formula	case	method	remark	result
CH3N(CH2)CHCH(CH3)O adspecies on the Si termination of NiSi2(111)	-	RPBE//rev-vdW-DF2	the same calculation in rev-vdW-DF2 missed its lab check	reaction energy of formation from gaseous CH4, NH3, H2O and H2 5.89 eV
adsorbed CHCHCHCHCHCH on Mo(110)	-	optB88-vdW//rev-vdW-DF2	the same calculation in rev-vdW-DF2 missed its lab check	formation energy with CH4(g) and H2(g) as reference states 3.86 eV
SiHN(CH3)2* on Si-terminated t-MoSi2(112)	-	r2SCAN+rVV10//rev-vdW-DF2	the same calculation in rev-vdW-DF2 missed its lab check; the surface itself rearranges	reaction energy of formation from gaseous CH4, NH3, SiH4 and H2 0.43 eV
Ti(NH2)Cl* on N/Ti-terminated TiN(100)	-	r2SCAN+rVV10//rev-vdW-DF2	the same calculation in rev-vdW-DF2 missed its lab check	formation energy relative to Ti(s), HCl(g), NH3(g) and H2(g) -3.20 eV
Si2* on Si-terminated t-WSi2(112)	-	RPBE//rev-vdW-DF2	the same calculation in rev-vdW-DF2 missed its lab check; the surface itself rearranges	formation energy with SiH4(g) and H2(g) as reference states -0.06 eV
N on O's site in amorphous Ga2O3	at an O site originally bonded to Ga at 1.83 Å, Ga at 1.91 Å, Ga at 1.92 Å, Fermi level at the conduction band minimum, against ½N2 and ½O2	HISS	a learned potential made the glass; not checked against measurements, and a related check on crystals missed; one site in one model	ΔEf (charge +1) 7.27 eV; ΔEf (charge -1) 2.64 eV
one N atom replacing one O atom in a-In2O3	n-type limit (EF at the CBM), ½N2 and ½O2 reservoirs, O site with pre-defect bonds to In of 2.12, 2.12, 2.18 and 2.25 Å	r2SCAN	a learned potential made the glass; not checked against measurements, and a related check on crystals missed; one site in one model	ΔEf (charge +1) 5.35 eV; ΔEf (charge -1) 4.32 eV
CHOH on Ru(0001) with 3.9 preadsorbed O atoms per nm²	lateral cell area: 1.02 nm²	optB88-vdW//rev-vdW-DF2	the same calculation in rev-vdW-DF2 missed its lab check on clean surfaces	ΔE_form with CH4, H2O and H2 gases as the energy reference 1.15 eV
adsorbed WF2 on W(110)	-	RPBE//rev-vdW-DF2	the same calculation in rev-vdW-DF2 missed its lab check	formation energy, ΔE_form, using solid W, HF gas and H2 gas as references -1.44 eV
fluorine incorporated in place of oxygen in an amorphous In-Ga-O network (In-to-Ga ratio of 1 to 5)	in place of an O atom that had three Ga neighbors at 1.85, 1.87 and 1.95 Å, Fermi level at the bottom of the conduction band, with 1/2 F2 and 1/2 O2 as references	HSE06 (relaxed in HSE06)	a learned potential made the glass; not checked against measurements; one site in one model; may include the glass's own relaxation; the ion has left its site, so it's more like an interstitial near a neutral vacancy	ΔEf (charge -1) 0.43 eV
cyclo[CH(SiI)CHCHCHCH] adsorbed on the Si-terminated (011) surface of MnP-type RhSi (b < a < c)	-	r2SCAN+rVV10//rev-vdW-DF2	the same calculation in rev-vdW-DF2 missed its lab check	reaction energy of formation from gaseous HI, SiH4, CH4 and H2 3.26 eV
interstitial H2 molecule in amorphous In-Ga-Zn oxide (In:Ga:Zn = 1:1:2)	EF at the conduction band minimum, H2 gas reservoir, average for sites adjoining voids	r2SCAN	a learned potential made the glass; not checked against measurements	ΔEf of undissociated H2 in the 0 charge state 0.11 eV
CCCHCHCC* on Al/Ni-terminated NiAl(110)	-	rev-vdW-DF2	this method missed its lab check	formation energy with CH4(g) and H2(g) as reference states 8.87 eV
H(ads) as an atomic adsorbate on Si-terminated Mo3Si(110)	-	rev-vdW-DF2	this method missed its lab check	E_f [reference species: H2(g)] -0.09 eV
AlH(CH3)2Br adspecies on the Al termination of Al3Ti(110)	-	RPBE//rev-vdW-DF2	the same calculation in rev-vdW-DF2 missed its lab check; some starts fell apart, so it may be short-lived	formation energy relative to Al(s), HBr(g), CH4(g) and H2(g) -0.10 eV
O-site N dopant in amorphous InGaZnO (In/Ga/Zn = 2/1/1)	O site originally coordinated by two Zn (1.92, 2.02 Å) and two In (2.09, 2.15 Å), Fermi level at the CBM, relative to ½N2 and ½O2	HISS	a learned potential made the glass; not checked against measurements, and a related check on crystals missed; a single hole may be bound too weakly; one site in one model	ΔEf (charge 0) 5.05 eV
TaNI4 adsorbed on the N-terminated (10-11) surface of ε-TaN	-	r2SCAN+rVV10//rev-vdW-DF2	the same calculation in rev-vdW-DF2 missed its lab check	formation energy relative to Ta(s), HI(g), NH3(g) and H2(g) -9.54 eV
missing oxygen atom in amorphous In-Ga-Zn oxide with In, Ga and Zn in the atomic ratio 4:2:3	mean over 4 sites with 2 In + 1 Ga + 1 Zn around the O site, Fermi level at the conduction band minimum, against ½O2	HSE06	a learned potential made the glass; not checked against measurements	ΔEf (charge +2) 2.51 eV
peroxide state of self-trapped holes (charge +2) in amorphous In-Ga oxide with cation ratio In:Ga = 2:1	within a few Å of a VBM O site (initial bond lengths: O–Ga 1.86 and 1.87 Å, O–In 2.15 Å), EF = E_CBM, vs. pristine film	HISS	a learned potential made the glass; not checked against measurements, and a related check on crystals missed; one site in one model	ΔEf (charge +2) 3.44 eV
V_O defect in amorphous InGaZnO4 generated with a cooling rate of 270 K/ps	O site with 2 In + 1 Ga neighbours, averaged over 3 sites, EF = CBM, ½O2 reference	HSE06	a learned potential made the glass; not checked against measurements	ΔEf (charge +2) 3.81 eV
SiOC(CF3)(CHC(CF3)(O)) adsorbed on the Ir (211) facet	-	r2SCAN+rVV10//rev-vdW-DF2	the same calculation in rev-vdW-DF2 missed its lab check	E_f vs. H2O(g), CH4(g), SiH4(g), HF(g) and H2(g) 4.89 eV
an interstitial N2 molecule in amorphous In-Ga-Zn oxide (In:Ga:Zn = 2:2:1)	at a site beside a void where it rests at charge 0 as an N2 molecule, with N bonded to no metal, and N bonded to no metal, Fermi level at the conduction band minimum, against N2 gas	HISS	a learned potential made the glass; not checked against measurements; without dispersion; one site in one model	ΔEf (charge 0) 1.30 eV
cyclo[CCCHCHCHCHCHCH] on the Si termination of IrSi(011) (axis setting b < a < c)	-	r2SCAN+rVV10//rev-vdW-DF2	the same calculation in rev-vdW-DF2 missed its lab check	formation energy with CH4(g) and H2(g) as reference states 10.63 eV
O-site F dopant in amorphous InGaZnO (In/Ga/Zn = 1/2/1)	O site with Ga–O = 1.86 Å and In–O = 2.06, 2.16 Å before defect formation, EF = E_CBM, chemical potentials from ½F2 and ½O2	HSE06 (relaxed in HSE06)	a learned potential made the glass; not checked against measurements; one site in one model; may include the glass's own relaxation	ΔEf (charge +1) -0.48 eV
carbon interstitial (C_i) in the vicinity of the SiO2–4H-SiC(11-20) interface	0.8 Å into the amorphous SiO2 from interface 1, bonded to 1 C + 1 O at charge +2, bonded to 1 C + 1 O + 1 Si at charge 0, Fermi level at the VBM of 4H-SiC, against graphite	HSE06	one site in one model; not checked against measurements	ΔEf, charge state +2 -1.41 eV; ΔEf, charge state +1 0.57 eV; ΔEf, charge state 0 1.20 eV
NCHO adsorbed on Cu(111)	-	RPBE//rev-vdW-DF2	the same calculation in rev-vdW-DF2 missed its lab check	reaction energy of formation from gaseous NH3, CH4, H2O and H2 3.41 eV
chlorine incorporated in place of oxygen in an amorphous Ga-Zn-O network (Ga-to-Zn ratio of 1 to 5)	on a threefold O site with Ga (1.80, 1.82 Å) and Zn (1.96 Å) neighbors in the defect-free host, Fermi energy at the conduction band edge, with respect to ½Cl2 and ½O2	HSE06 (relaxed in HSE06)	a learned potential made the glass; not checked against measurements; one site in one model	ΔEf (charge +1) 3.06 eV
Al(CH3)* on Al/Ir-terminated IrAl(110)	-	r2SCAN+rVV10//rev-vdW-DF2	the same calculation in rev-vdW-DF2 missed its lab check	formation energy, ΔE_form, using solid Al, CH4 gas and H2 gas as references -1.43 eV
cyclo-CH(O)CHCH2CH2CHCH adsorption structure on Rh(211)	-	r2SCAN+rVV10//rev-vdW-DF2	the same calculation in rev-vdW-DF2 missed its lab check; the slab's lower magnetic state isn't used	ΔE_form with H2O, CH4 and H2 gases as the energy reference 5.59 eV
O at an interstitial site in amorphous In-Zn oxide (In:Zn = 5:1 at. ratio)	site that forms a peroxide in charge state 0, with O–In bond lengths of 2.16 and 2.24 Å for one O and 2.16 and 2.28 Å for the other, EF at the CBM, referenced to ½O2	HSE06	a learned potential made the glass; not checked against measurements, and a related check on crystals missed; a single hole may be bound too weakly; one site in one model; includes a lasting rearrangement of the glass	ΔEf (charge -1) 0.72 eV
TiF on Si-terminated C54 TiSi2(111) with 8.8 preadsorbed Si atoms per nm²	lateral cell area: 1.36 nm²	RPBE//rev-vdW-DF2	the same calculation in rev-vdW-DF2 missed its lab check on clean surfaces	formation energy, ΔE_form, using solid Ti, HF gas and H2 gas as references -2.34 eV; ΔΔE_ads vs. clean surface (positive = weaker binding) -0.07 eV
OH adspecies on the Si termination of CoSi2(111)	-	r2SCAN+rVV10//rev-vdW-DF2	the same calculation in rev-vdW-DF2 missed its lab check	formation energy with H2O(g) and H2(g) as reference states -0.83 eV